Calculated properties

formula  symmetry  case  method  remark  result
amorphous phase of In-Ga-Zn-O with 2:1:2 cation stoichiometry  -  O atom (bonded to 2 In and 1 Ga; 3.48 Å from the defect) at interstitial H (charge -1; as a hydroxyl; nearest metals Zn at 2.3 Å, Zn at 2.4 Å, In at 2.4 Å, Zn at 2.5 Å and Ga at 3.3 Å)  HSE06 on r2SCAN geometries  such values missed their lab check; a learned potential made the glass; it may ionize in a larger cell; metals trap two of the electrons, and in HSE06 such forms are almost never as stable as charge +1  nuclear quadrupole coupling constant C_Q of ¹⁷O 5.53 MHz
diffusion of the pair of substitutional Cl and a vacancy on N sites along the (11-21) twin boundary in WC-type TaN  -  -  r2SCAN  not checked against measurements; not relaxed in its magnetic state  minimum migration barrier over directions, relative to the bulk value 0.00 eV; migration barrier in the easiest direction minus the bulk's, plus the segregation energy -4.10 eV
GeH4 adsorbed on amorphous HfO2 with 6.7 F per nm²  -  coverage 0.84 per nm², intact  r2SCAN+rVV10  not checked against measurements; one small patch, and a learned potential made the glass; the surface is metastable, as it has a lower form  adsorption energy (negative if bound) -0.49 eV
gas-phase protolysis Ru(Me-amd)2(CO)2 + HCl → Ru(Me-amd)Cl(CO)2 + HMe-amd  -  HMe-amd: N,N'-dimethylacetamidine, Me-amd: N,N'-dimethylacetamidinate  PBE0-D3(BJ) on a saddle from the learned potential OrbMol-v2  not checked against measurements; DFT didn't confirm this saddle  electronic energy of the transition structure in step 1 of the 2-step singlet mechanism referenced to the isolated reactants -8.1 kJ/mol
Nb$_{3}$Al  #223  isolated [111] wire in vacuum, 0.63 nm in diameter,, 16 atoms per repeat, as Al4Nb12  RPBE on rescaled r2SCAN geometries  partly reconstructed from the ideal cut; functionals differ widely on its moments; its moments gain little, and may vanish with more k-points  broadened density of states at the Fermi level (E$_{F}$ in the band gap) 0.283 states/(eV atom)
otherwise H-covered Si(001)-2×1  -  reaction SiH2Cl* + H* → SiH2* + HCl(g) (elimination from an adsorbed fragment; the group's Cl leaves with the other site's H, and its Si atom bonds to that site) at neighbouring atoms of two dimers in one row (Si-SiH2Cl and Si-H), 2.36 nm² cell  RPBE//r2SCAN+rVV10  not checked against measurements  reaction barrier, largest energy increase from a minimum to a saddle 2.76 eV
BN  F-43m  N on B's site, net spin 0 μB at charge 0 and 1 μB at charge -1  DD-r2SCAN  -  acceptor level (0/1-) above E$_{v}$ 5.08 eV; acceptor level (0/1-) below E$_{c}$ 1.60 eV
[Sn(C$_{3}$H$_{2}$O$_{4}$)$_{2}$]2− in water  -  seesaw, singlet, ligand bound by 4 carboxyl O; ligand, in any protonation state: malonate  ωB97M-V/SMD//B3LYP-D4 with no outer waters  -  partial charge on Sn from IAO population analysis 1.07 e; mean intrinsic atomic orbital charge per malonate ligand -1.54 e